Calculated properties

CCSD(T)//ωB97X-D3(BJ) predicts that the gas-phase dissociative electron attachment e⁻ + GaMe3(OMe2) → GaMe3⁻ + Me2O (remark: not checked against measurements) has a 0 K thermochemical threshold energy of 0.70 eV. PBE0-D3(BJ)//ωB97X-D3(BJ) gives the gas-phase dissociative ionization e⁻ + CoFCl(tmeda) → CoFCl⁺ + tmeda + 2 e⁻ (tmeda: tetramethylethylenediamine) (remark: not checked against measurements) a 0 K thermochemical threshold energy of 12.83 eV. ωB97M-V//ωB97X-D3(BJ) predicts that the gas-phase dissociative electron attachment e⁻ + Nb(SiMe3)Cl4 → Nb(SiMe3)Cl3 + Cl⁻ (remark: not checked against measurements) has a 0 K thermochemical threshold energy of -0.30 eV. r2SCAN-D4//ωB97X-D3(BJ) predicts that the gas-phase dissociative electron attachment e⁻ + ZrH(vinyl)3 → ZrH(vinyl)2 + C2H3⁻ (remark: not checked against measurements) has a 0 K thermochemical threshold energy of 2.77 eV. CCSD(T)//ωB97X-D3(BJ) gives the gas-phase dissociative electron attachment e⁻ + Sn(iPr)(NMe2) → Sn(iPr)⁻ + NMe2 (remark: not checked against measurements) a 0 K thermochemical threshold energy of 1.78 eV. r2SCAN-D4//ωB97X-D3(BJ) gives the gas-phase dissociative ionization e⁻ + Co(acac)(CO) → Co(CO) + acac⁺ (rearranged) + 2 e⁻ (acac: acetylacetonato) (remark: not checked against measurements) a 0 K thermochemical threshold energy of 13.02 eV. ωB97M-V//ωB97X-D3(BJ) gives the gas-phase ion-pair formation e⁻ + NiH(iPr-amd) → NiH⁻ + iPr-amd⁺ (rearranged) + e⁻ (iPr-amd: N,N'-diisopropylacetamidinato) (remark: not checked against measurements; a ground state's spin is unsure) a 0 K thermochemical threshold energy of 8.12 eV. PBE0-D3(BJ)//ωB97X-D3(BJ) predicts that the gas-phase dissociative ionization e⁻ + In(NMe2) → In + NMe2⁺ (rearranged) + 2 e⁻ (remark: not checked against measurements) has a 0 K thermochemical threshold energy of 8.25 eV. PBE0-D3(BJ)//ωB97X-D3(BJ) gives the gas-phase dissociative electron attachment e⁻ + SeCl(NEt2) → SeCl⁻ + NEt2 (remark: not checked against measurements) a 0 K thermochemical threshold energy of -0.08 eV. PBE0-D3(BJ)//ωB97X-D3(BJ) predicts that the gas-phase ion-pair formation e⁻ + CoCp(chd) → CoCp⁻ + chd⁺ + e⁻ (chd: 1,3-cyclohexadiene) (remark: not checked against measurements; the double hybrid and the other functionals disagree; a structure keeps a stray imaginary mode) has a 0 K thermochemical threshold energy of 9.38 eV. PBE0-D3(BJ)//ωB97X-D3(BJ) predicts that the gas-phase ion-pair formation e⁻ + Mg(EtCp)(NH2) → Mg(NH2)⁺ + EtCp⁻ + e⁻ (remark: not checked against measurements) has a 0 K thermochemical threshold energy of 8.95 eV. CCSD(T)//ωB97X-D3(BJ) predicts that the Cl-loss channel forming WClBr3⁻ in DEA to gaseous WCl2Br3 (remark: not checked against measurements; a large triples correction) has a 0 K thermochemical threshold energy of 0.29 eV.